Rb2Li2ThO4 (space group C2/m), +0.75% biaxial strain in the (010) plane by r2SCAN+D3(BJ)-ATM → static permittivity 12.3